Computed values

| Compound | Symmetry | Case | Method | Remark | Result | measured |
|---|---|---|---|---|---|---|
| CsH5P2O8 | P-1 | +3% biaxial strain in the (100) plane, other dimensions held | HSE06 hybrid DFT | - | calculated direct gap Eg,dir 7.505 eV | - |
| ordered ScP0.5As0.5 | R-3m | - | OFR2 | - | cell volume per atom 19.3 Å3/atom | - |
| palladium silicide (Pd2Si) | P63/mmc | - | r2SCAN meta-GGA | - | formation enthalpy -0.48 eV per atom | Pd2Si (P-62m): formation enthalpy -240 kJ/mol, or -0.828 eV/atom (298 K) |
| magnesium scandium titanium oxide (MgSc2TiO) | P4/mmm | - | PBEsol+DMFT | - | largest screened d-shell local moment in the paramagnetic phase 0.352 μB; largest equal-time local magnetic moment of any d shell 1.719 μB; mass enhancement factor 1.202 | - |
| AgAl2LiSe8Sn2 | Imm2 | - | r2SCAN meta-GGA | - | largest Ag–ligand distance in the first coordination shell 2.613 Å | - |
| NbReS3Se | P3m1 | - | r2SCAN meta-GGA | - | net magnetization 0.16 μB/atom | - |
| CH3SiNO | Pnma | ε_biax = +1% in the (001) plane | HSE06+BSE | - | binding energy E_bind of the lowest momentum-direct exciton 2.976 eV; lowest bright exciton energy 6.133 eV; real part of the complex refractive index at 589 nm with excitonic effects 1.670 | - |
| niobium molybdenum silicide (Nb2MoSi2) | P4/mbm | - | r2SCAN meta-GGA | - | density of states N(E) averaged over approximately EF ± 0.2 eV 0.555 states/eV per atom | - |
| Ga2ScB2N5 | R3m | - | GGA-PBEsol | - | conduction-band effective mass 3.44 m_e | - |
| Al3Ga4N3Sb4 | R3m | - | DFT-LDA | doubtful: it includes the strain energy of another functional's geometry | formation enthalpy -0.10 eV per atom | - |
| B2CRh2Y | I4/mmm | pressure: 20 GPa | r2SCAN meta-GGA | - | unit-cell parameter a 3.672 Å; lattice constant c 10.07 Å; volumetric mass density 8.032 g/cm3; mean nearest-neighbour (NN) spacing 1.870 Å; shortest bond length from Rh to its first coordination sphere 2.117 Å; largest Rh–ligand distance in the first coordination shell 2.117 Å | - |
| lanthanum bismuth oxide (LaBiO3) | P-3m1 | - | HSE06+BSE | doubtful | binding energy E_bind of the lowest momentum-direct exciton 0.389 eV; real part of the complex refractive index at 589 nm with excitonic effects 2.537 | - |
| Lu2RhCuGe4 | Amm2 | - | GGA-PBEsol | - | cell volume per atom 17.8 Å3/atom | - |
| Fe3CoMnNi intermetallic | P4mm | under biaxial strain of +1.6% in the (001) plane, other dimensions fixed | PBEsol+SOC | - | net magnetization 1.87 μB/atom | - |
| Ta4Ru3Co intermetallic | I4/mmm | - | SevenNet-0 (machine-learned potential) | without LO-TO splitting | highest-frequency Γ mode without LO–TO splitting 132 cm^-1 | - |
| hafnium zirconium ruthenium nitride (Hf3Zr2RuN6) | P3m1 | - | HISS | - | cell volume per atom 11.9 Å3/atom | - |
| francium cesium manganese fluoride (FrCsMnF5) | Pmmm | - | r2SCAN meta-GGA | - | formation enthalpy -3.02 eV per atom | - |
| AgInS2O8 | C2/m | - | GGA-PBEsol | - | formation enthalpy -1.33 eV per atom | - |
| molybdenum cobalt silicide (MoCo3Si5) | I-4m2 | - | GFN1-xTB (tight binding) | - | K0 159 GPa | - |
| B2F8Pb | P-3m1 | - | DD-r2SCANH | - | calculated band gap 10.01 eV | - |
| BeS3TeZn3 | Ima2 | - | PET-MAD-S 1.6 (machine-learned potential) | - | cell volume per atom 20.3 Å3/atom | - |
| W2Ir3Ru3 intermetallic | P-3m1 | - | GGA-PBEsol | - | calculated band gap 0.00 eV | - |
| La2Pd4Al3Si | P-4m2 | +0.8% biaxial strain in the (100) plane | optB86b-vdW | doubtful | density of states N(E) averaged over approximately EF ± 0.2 eV 0.630 states/eV per atom | - |
| HLaSe | P-6m2 | - | HSE06 hybrid DFT | - | cell volume per atom 19.7 Å3/atom | - |